Calculations on Mg4ZnO5 [R-3m] with MS0 yield a computed bandgap of 4.04 eV.
Calculations on PtB [Cmcm] (on the lattice of NiB) with HSE yield a computed bandgap of 0.00 eV.